Calculated properties

Compound	Symmetry	Case	Method	Remark	Electron affinity [eV]	measured
copper(II) niobate (CuNb$_{2}$O$_{6}$)	P-1, No. 2	(100) slab, d$_{slab}$ = 7.3 Å	hybrid DFT (HSE06)	not the ground state	4.29	-
silver lead bromide Ag$_{2}$PbBr$_{4}$	C2/m, No. 12	(110) slab, d$_{slab}$ = 8.5 Å	DFT (r2SCAN)	-	3.27	-
potassium tribromide (KBr$_{3}$)	R-3m, No. 166	(11-20) slab, d$_{slab}$ = 10.6 Å	hybrid DFT (HSE06)	-	3.87	-
sodium copper zirconium telluride NaCuZrTe$_{3}$	Pnma, No. 62	(001) slab, d$_{slab}$ = 10.8 Å	hybrid DFT (HSE06)	-	4.10	-
InSe3	P1	sheet, 2 layers	r²SCAN+D3(BJ)-ATM	doubtful	4.09	-
zirconium trisulphide (ZrS$_{3}$)	-	sheet	DFT (PBEsol)	-	4.95	-
2H-tungsten(IV) telluride	P6$_{3}$/mmc, No. 194	sheet, 1 monolayer	rev-vdW-DF2	-	3.79	-
ordered In$_{0.6}$Al$_{0.4}$P$_{0.6}$Sb$_{0.4}$	Cm, No. 8	(010) slab, d$_{slab}$ = 8.4 Å	hybrid DFT (HSE06)	-	3.80	-
calcium copper arsenide CaCuAs	I4$_{1}$md, No. 109	(110) slab, d$_{slab}$ = 5.8 Å	HSEsol+SOC	doubtful: this k-mesh is coarse for a metal	3.25	-
NiGeO3	R-3	(0001) surface, 18.2 Å film	HISS	-	1.58	-
InGaSTe	R3m	sheet, 1 layer	r²SCAN+D3(BJ)-ATM+SOC	doubtful	4.24	-
tantalum ruthenium oxide TaRuO$_{4}$	I4$_{1}$md, No. 109	(110) slab, d$_{slab}$ = 4.8 Å	DFT (r2SCAN)	-	6.01	-
W2Mo3Se10	-	sheet	DFT (LDA)	-	4.27	-
InGa$_{4}$NAs$_{4}$	Cm, No. 8	(010) slab, d$_{slab}$ = 7.8 Å	HISS+SOC	-	3.65	-
beryllium diphosphide (BeP$_{2}$)	C2/c, No. 15	(001) slab, d$_{slab}$ = 11.2 Å	DFT (PBEsol)	-	3.89	-
magnesium dicarbide (MgC$_{2}$)	-	(110) film, film thickness ~14 Å	HSEsol	-	3.81	-
potassium hafnium oxide KHfO$_{3}$	C2/c, No. 15	(110) slab, d$_{slab}$ = 7.7 Å	LAK	-	0.95	-
In$_{2}$Ga$_{2}$BAs$_{5}$	R3m, No. 160	(11-20) slab, d$_{slab}$ = 8.0 Å	DFT (r2SCAN)	-	4.05	-
lithium chloride (LiCl)	P6$_{3}$/mmc, No. 194	(11-20) slab, d$_{slab}$ = 10.6 Å	DFT (r2SCAN)	-	1.33	-
Pb$_{4}$SnSeTe$_{4}$	R-3m, No. 166	(11-20) slab, d$_{slab}$ = 4.5 Å	DFT (r2SCAN)	-	3.45	-
CsPdBr3	C2/c	(110) surface, 6.3 Å film	DFT (r2SCAN)	-	3.94	-
ordered Sn$_{0.5}$Ge$_{0.5}$	P6$_{3}$/mmc, No. 194	(0001) slab, d$_{slab}$ = 14.1 Å, hydrogen termination	r²SCAN+D3(BJ)	-	4.34	-
ZrBrCl	R3m, No. 160	sheet, 1 monolayer	BEEF-vdW	doubtful	3.58	-
In5GaAs2Sb4	C2	(100) surface, 13.4 Å film	r²SCAN+D3(BJ)-ATM	-	4.25	-
aluminium nitride (AlN)	P4$_{2}$/mnm, No. 136	(110) slab, d$_{slab}$ = 5.6 Å	DFT (LDA)	-	4.42	AlN (P63mc): electron affinity 1.9 eV
SnI2O6F2	P21	sheet, 1 layer	r²SCAN+D3(BJ)	-	3.50	-
distrontium silicate (Sr$_{2}$SiO$_{4}$)	Fddd, No. 70	(001) slab, d$_{slab}$ = 12.9 Å	hybrid DFT (HSE06)	-	1.83	-
Cs$_2$I$_6$Th(10$\bar{1}$0) surface	#164	14.5 Å thick film	hybrid DFT (HSE06)	-	2.13	-
In$_{2}$Ga$_{2}$N$_{3}$As	Cm, No. 8	(010) slab, d$_{slab}$ = 8.5 Å	rMS-RPBEl	-	4.34	-
SrPtPoO$_{6}$	P312, No. 149	(11-20) slab, d$_{slab}$ = 8.1 Å	DFT (r2SCAN)	doubtful: the cell isn't fully relaxed	5.66	-
barium aluminum sulfide (BaAl$_{2}$S$_{4}$)	-	(100) film, around 8 Å in thickness, indices relative to the ordered structure's axes	TASK	-	1.15	-
Sn4GeS5Se5	Cm	sheet, 2 layers	DFT (LDA)	doubtful	5.99	-